Simulation summary

[DD-PBE0 on HSE06 geometries] hexagonal GaN, F–Mn defect pair (F_N–Mn_Ga), charge +2, spin 2, about Cs symmetry, nucleus: F with 3 Ga at 2.17 to 2.22 Å and 1 Mn at 2.29 Å, part of the defect, 2.29 Å from the atom with the most spin: isotropic part of the fluorine-19 hyperfine coupling = 75.5 MHz, anisotropic ¹⁹F hyperfine constant b (A∥ = a + 2b) = 14.0 MHz, Voronoi atomic spin population ρ = 0.057 electrons
[TASK on r²SCAN+rVV10 geometries] 2H-MoSe2 (P63/mmc) with F on 1% of the Se sites (3.2×10²⁰ cm⁻³), bulk layered crystal, periodic array of neutral dopants, at the undoped r2SCAN+rVV10 lattice, site symmetry m, no spin-orbit coupling (remark: not checked against measurements; another form is close in energy, and other methods may prefer it; one dopant per cell can't show mixed charge states): number of delocalized host-band carriers per dopant atom = 0.00
[DFT-PBEsol] Co_6 on clean AlN(10-10), lowest total energy among the structures sampled, no cluster-surface reaction (remark: the same calculation in r2SCAN+rVV10 missed its lab check; a larger cell may hold a lower, longer shape): energy gain per atom on clustering of isolated adatoms (positive if clustering is favorable) = 1.00 eV, E_detach (one atom to an isolated adatom) = 1.17 eV, ΔE per atom relative to bulk metal = 1.51 eV, average energy per atom needed to remove all atoms of the cluster from the surface to vacuum as free atoms = 4.31 eV, binding energy relative to separate adsorbed clusters of 4 and 2 atoms (positive if bound) = 2.25 eV, binding energy relative to separate adsorbed clusters of 3 and 3 atoms (positive if bound) = 1.09 eV
[PBEsol on r²SCAN geometries] Re on Ti's site in amorphous Ti42Si8N50, mean over sites (remark: not checked against measurements; a learned potential made the glass; sites were chosen for an easy hop of the host's atom): binding energy to a neighboring Ti vacancy (positive = attractive) = 0.31 eV
[r²SCAN+rVV10] 6-atom titanium cluster on the (111) surface of silver, adsorbed without reacting with the surface (remark: this method missed its lab check; rests on an intact structure that is metastable against reacting with the surface): energy of the heaped or upright form relative to the flat-lying form = -0.61 eV
[G0W0@ωB97X-D3(BJ)//ωB97X-D3(BJ)] gaseous ZrCp(OH), name: (cyclopentadienyl)(hydroxo)zirconium (remark: not checked against measurements): ionization energy of occupied level 13, counted from the highest, degenerate levels grouped = 29.0 eV, ionization energy of occupied level 14, counted from the highest, degenerate levels grouped = 35.2 eV, ionization energy of occupied level 15, counted from the highest, degenerate levels grouped = 36.3 eV
[DFT (r2SCAN)] an NbOI2-type monolayer of NbOClI (Cl and I on alternate bridges, with the metals paired across Cl), in a form with no polar shift, on the polar form's lattice (remark: not checked against measurements): energy difference ΔE (this structure minus the polar one) = 41.70 meV per 8-atom cell
[DFT (r2SCAN)] Mn at the Σ13 (431)[-111] symmetric tilt grain boundary in bcc Mo, substituting on the most open Mo site, one solute atom per 1.01 nm² (remark: this method missed its lab check): E_seg relative to a substitutional site in bulk Mo (negative if bound) = -0.09 eV
[PBE0-D3(BJ)//ωB97X-D3(BJ)] product complex of the gas-phase ligand exchange Co(tmeda)Cl2 + Al(CH3)3 → Co(tmeda)(CH3)Cl + Al(CH3)2Cl, quartet; tmeda: tetramethylethylenediamine (remark: not checked against measurements): enthalpy relative to the separated reactants at 298 K = -81.8 kJ mol⁻¹
[RPBE on PBEsol geometries] Nb (Im-3m), substitutional In on the Nb site at the 1/2⟨111⟩ edge dislocation, Burgers vector b = 1/2⟨111⟩, ξ = ⟨112⟩, glide on (110), linear defect density of 1 per 8.0 Å (remark: the same calculation in r2SCAN missed its lab check in other metals): binding energy to the dislocation (positive = attractive) = 0.15 eV
[transition-state theory on r²SCAN+rVV10] Ge(110), with one H on each top Ge atom, etch step (*Ge)(*GeH)2Ge• + CH3F(g) → (*Ge)(*GeH)2GeF + CH3(g) (the dangling bond taking F from CH3F), 1.36 nm² cell (remark: this method missed its lab check on barriers; semilocal DFT tends to lower or remove radicals' barriers): log10 of the elementary-step rate per free surface site in s⁻¹ from the gas at p = 1 Torr and T = 25 °C = -9.4, log10 of the elementary-step rate per free surface site in s⁻¹ from the gas at p = 1 Torr and T = 250 °C = -3.7, log10 of the elementary-step rate per free surface site in s⁻¹ from the gas at p = 1 Torr and T = 600 °C = -0.4, log₁₀[k(25 °C)/s⁻¹] for reaction from the adsorbed complex = -2.9, log₁₀[k(250 °C)/s⁻¹] for reaction from the adsorbed complex = 3.6
[PBE0-D3(BJ)/SMD//B3LYP-D4 with 12 explicit outer waters] ionization of [Pb(C₆H₅N₃)(H₂O)₄]²⁺ in water to H⁺ and the conjugate base [Pb(C₆H₄N₃)(H₂O)₄]⁺, ligand, in any protonation state: benzotriazole (remark: the same calculation in ωB97M-V/SMD missed its lab check; the method's mean absolute error on like measurements is 2.2 log units; a structure keeps a stray imaginary mode): pKa (25 °C) = 4.0
[r²SCAN+rVV10] unsupported ultrathin film of rutile-phase TiO₂ (P42/mnm) consisting of 6 cation planes parallel to (110), 2×1 cell, bare, 2 Dy and 1 V_O per 38 Å² cell with Dy substituted for Ti, dopants in the outermost cation layer (remark: not checked against measurements; includes a lasting rearrangement of the host): ECN_av(Dy) = 6.25, average bond length d_avg at the Dy site = 2.285 angstrom, avg. Dy partial charge (Bader) = 2.12 e, d_min(Dy–Dy) = 3.17 angstrom, shortest Dy–V_O distance = 1.46 angstrom, mean change of the bond vectors well away from the dopants = 0.03 angstrom
[r²SCAN+rVV10] individual Cs atom on a free-standing 1H-WSe₂ membrane with a hole of one W atom and the six Se atoms bonded to it, at the saddle point for penetration through the sheet: distance from the sheet's mid-plane = 0.00 angstrom, Bader partial charge of cesium = 0.59 e, Cs magnetic moment (Hirshfeld) = 0.02 μ_B, net magnetic moment (spin) = 1 μ_B, shortest Cs–W distance d_min = 3.32 angstrom, shortest Cs–Se distance d_min = 3.73 angstrom
[PBEsol on HSE06 geometries] C (Fd-3m), substitutional Be impurity (Be_C), charge -1, spin 1/2, about C3v symmetry, nucleus: C with 3 C at 1.50 to 1.53 Å and 1 Be at 1.63 Å, 2.72 Å from the atom with the most spin, mean of 3 alike: carbon-13 contact hyperfine coupling = 7.47 MHz, ¹³C anisotropic hyperfine parameter b (A∥ = a + 2b) = 5.74 MHz, Voronoi atomic spin population ρ = 0.043 electrons
[DD-r²SCAN] m-HfO₂, F–La defect pair (F_O–La_Hf), lowest-energy configuration for each charge state (remark: not checked against measurements): relaxation volume for q = -2, EF at the VBM = 16.6 Å³, relaxation volume in charge state -2 with the Fermi level at the conduction band minimum = 14.1 Å³, gradient of formation energy against tensile biaxial strain, (001) plane, charge -2, p-type limit (EF at VBM) = -212 meV/%, dE_f/dε (uniaxial stress ∥ [100], tensile ε > 0, q = -2, EF = E_VBM) = -115 meV/%
[r²SCAN+rVV10] tetragonal SrTiO₃(001) surface with TiO₂ termination, bare to begin with, plus 9.9 adsorbed HF per nm², cell area 1.21 nm² (remark: a rebuilt layer, which a real surface needn't reach; from a provisional projection): mean ICOHP of the intact back bonds to Sr, Ti before the modification (surface O bonded to 1 H of the added atoms) = -2.66 eV, mean ICOHP of the intact back bonds to Sr, Ti after the modification (surface O bonded to 1 H of the added atoms) = -1.53 eV
[HSE06 on r²SCAN geometries] amorphous In-Ga-Zn-O (In:Ga:Zn = 1:3:6), O atom (of a hydroxyl; neighbours Zn at 1.90 Å (which has 4 O), Zn at 2.21 Å (5 O), In at 2.30 Å (6 O); H at 0.997 Å; 1.0 Å from the defect) at interstitial H (charge -1; as a hydroxyl; nearest metals Zn at 2.3 Å, Zn at 2.4 Å, Ga at 2.6 Å, Zn at 2.6 Å and In at 3.0 Å) (remark: such values missed their lab check; a learned potential made the glass; metals trap two of the electrons, and in HSE06 such forms are almost never as stable as charge +1; includes a lasting rearrangement of the glass; the sign means little, as η is near 1): NQCC C_Q for ¹⁷O = -3.98 MHz, asymmetry parameter of the nuclear quadrupole interaction = 0.98
[DFT (r2SCAN)] chromium at the coincidence interface joining Cu(111) to bcc Ta(110), solute coverage 1 atom per 0.78 nm², 14:10 coincidence cell, 10.2° rotation, Ta strained 3.1% and -2.7% (remark: this method missed its lab check; an idealized interface, with no sites tried inside the Ta; the conductor would break within itself first): Rice-Wang change in cleavage work per impurity atom (negative when embrittling), impurity left on the Cu side of the cleaved interface = 0.13 eV, change in the Griffith work of interfacial separation due to the solute (solute on the Cu fracture surface) = 0.03 J m⁻²
[LAK on r²SCAN geometries] amorphous In-Ga oxide (In:Ga = 3:1), O atom (neighbours Ga at 1.98 Å (which has 4 O), In at 2.15 Å (5 O), In at 2.22 Å (5 O), In at 2.27 Å (5 O); 2.7 Å from the defect) at an O vacancy (charge 0; the missing O was bonded to 4 In; nearest metals In at 1.5 Å, In at 2.2 Å, In at 2.2 Å, In at 2.5 Å and In at 3.7 Å) (remark: such values missed their lab check; a learned potential made the glass): NQCC C_Q for ¹⁷O = 2.23 MHz, asymmetry parameter of the nuclear quadrupole interaction = 0.17
[RPBE-D3(0) on r²SCAN+rVV10 geometries] one carbon atom on defect-free free-standing single-layer hexagonal BN (remark: r2SCAN+rVV10 missed the one such barrier measured; bonds of the sheet break open; a trap on the path costs more to leave; the atom probably desorbs more easily than it passes; assumes that the spin changes freely; partly strain, at r2SCAN+rVV10's lattice constant): penetration barrier through the sheet from the landing site = 1.54 eV
[DFT (r2SCAN)] amorphous gallium zinc oxide with an atomic Ga:Zn ratio of 1:1, Ga atom (bonded to 4 O; 2.52 Å from the defect) at interstitial H (charge -1; as H on metal; nearest metals Ga at 1.6 Å, Zn at 2.2 Å, Ga at 2.5 Å, Zn at 2.9 Å and Zn at 3.0 Å) (remark: such values missed their lab check; a learned potential made the glass; usually not the lowest form at this charge): nuclear quadrupole coupling constant C_Q of ⁷¹Ga = 22.4 MHz, asymmetry parameter of the nuclear quadrupole interaction = 0.49
[r²SCAN+rVV10//rev-vdW-DF2] reaction Ru(CH3)Cp(CO)2* → Ru(CH3)Cp(CO)* + CO* on Ru(0001) precovered with 10.1 H per nm², A = 1.59 nm² (remark: the same calculation in rev-vdW-DF2 missed its lab check on clean surfaces' barriers; the search may have missed a lower arrangement of the layer): Ea from the adsorbed reactant = 0.27 eV, apparent activation energy relative to the gas-phase reactant = -2.70 eV, change in apparent activation energy relative to the clean surface, both measured from the gas phase = 0.43 eV
[PBEsol on HSE06 geometries] hafnon (HfSiO₄), Fe substituting for Hf (Fe_Hf), charge 0, spin 3, about C1 symmetry, nucleus: Si with 4 O at 1.59 to 1.67 Å, 3.28 Å from the atom with the most spin (remark: the ground state is unsure; not a gapped ground state in this method; the isotropic part lacks core polarization): ²⁹Si Fermi contact term = 3.27 MHz, b(²⁹Si) (A∥ = a + 2b) = -0.33 MHz
[HSE06-D3(BJ)//r²SCAN+rVV10] α-cristobalite SiO₂(101) with a surface Cl concentration of 4.9 × 10¹⁴ atoms/cm², etch step (*O)3SiCl + HF(g) + H2O(g) → (*O)2SiClF + *OH + H2O(g) (HF breaking the Si-O back bond, with H2O as the proton's relay), in-plane cell area of 1.63 nm² (remark: r2SCAN+rVV10 missed its lab check on barriers; the product is barely a minimum): reverse barrier from the adsorbed products = 0.00 eV
[LAK on r²SCAN geometries] amorphous In-Ga-Zn-O (In:Ga:Zn = 2:1:3), Zn atom (bonded to 4 O; to 5 O without the defect; 2.45 Å from the defect) at an O vacancy holding two H (charge +2; as one H on metal and a hydroxyl; the missing O was bonded to 3 In and 1 Zn; nearest metals In at 2.1 Å, In at 2.1 Å, Zn at 2.5 Å, In at 2.6 Å and Zn at 3.2 Å) (remark: such values missed their lab check; a learned potential made the glass): ⁶⁷Zn NQCC (C_Q) = 19.4 MHz
[r²SCAN on r²SCAN+rVV10 geometries] a-Al₃O₃N, one triplet O2 molecule (remark: not checked against measurements; a learned potential made the glass; the search can miss sites where the gas takes an electron or reacts; in some cells the gas is partly an ion, which semilocal DFT favours, or another electronic state may be lower, or some of the gas's spin passes to the glass): median lowest-site insertion energy E_ins (5 cells, free-gas reference, negative = bound) = 1.42 eV
[HSE06 on r²SCAN geometries] amorphous In-Ga-Zn-O (In:Ga:Zn = 10:1:1), O atom (bonded to 3 In; 3.18 Å from the defect) at an O vacancy holding one H (charge +1; as H on metal; the missing O was bonded to 1 In, 1 Ga and 1 Zn; nearest metals Ga at 1.8 Å, Zn at 2.0 Å, In at 2.2 Å, In at 3.3 Å and In at 3.7 Å) (remark: such values missed their lab check; a learned potential made the glass; the structure isn't a minimum in HSE06; the sign means little, as η is near 1): NQCC C_Q for ¹⁷O = 4.66 MHz
[RPBE ΔSCF on r²SCAN+rVV10 geometries] clean TiN(100), N atom (in C4H10N; bonded to 2 C, and to Ti of the surface) of the adsorbed product of the step Ta(NtBu)(NEt2)3 → Ta(NtBu)(NEt2)2* + NEt2*, θ = 0.86 nm⁻² (remark: not checked against measurements; the product may have lower forms; the hole is probably overscreened in this small cell): core-level N 1s binding-energy shift (relative to N bonded to 2 C and Ta in gaseous Ta(NtBu)(NEt2)3, after adding the adsorbate-free surface's work function) = -2.30 eV
[DFT (r2SCAN)] amorphous In-Ga-Zn-O (In:Ga:Zn = 5:1:6), O atom (bonded to 2 In and 2 Zn; 2.90 Å from the defect) at interstitial H (charge +1; as a hydroxyl; nearest metals Zn at 2.2 Å, In at 2.5 Å, Zn at 2.5 Å, In at 2.5 Å and In at 2.6 Å) (remark: such values missed their lab check; a learned potential made the glass): NQCC C_Q for ¹⁷O = 2.13 MHz, asymmetry parameter of the nuclear quadrupole interaction = 0.78
[hybrid DFT (HSE06)] Hf₀.₅Zr₀.₅O₂ (orthorhombic, (100) orientation) on SiO₂ (amorphous), O atom (bonded to 2 Zr at 2.11 to 2.41 Å and 2 Hf at 2.16 to 2.27 Å; 2.2 Å from the defect's centre; 5.1 Å into the orthorhombic Hf0.5Zr0.5O2 from the interface) at an O vacancy (charge +2; 5.9 Å into the orthorhombic Hf0.5Zr0.5O2 from the interface) in a stack (remark: one small model of the interface; the alloy is an ordered stand-in): IAO partial charge on O in the ground state = -0.82 e
[HISS] O interstitial near the amorphous Al₂O₃/amorphous InGaZn₄O₇ interface, 0.3 Å into the amorphous Al2O3 from interface 2, bonded to 3 Al at charge 0, bonded to 3 Al at charge -2, Fermi level at the VBM of amorphous InGaZn4O7, against O2 molecules (remark: one site in one model; the defect moves or rebonds away from this site; not checked against measurements): formation energy of the defect with charge q = 0 = 0.59 eV